Simulation summary

Ru(cyclo-C(CH2CH2)CHCHCHCH)* → Ru* + cyclo-C(CH2CH2)CHCHCHCH* on Ru(10-11); rev-vdW-DF2 (remark: DFT didn't follow the whole path); transition-state Ru–C bond length for the bond being broken: 3.04 Å; imaginary frequency of the transition state (magnitude, rigid slab): 90 cm^-1; net adsorbate charge at the transition state from Bader analysis: -0.79 e; zero-point energy correction to the forward activation energy: -0.11 eV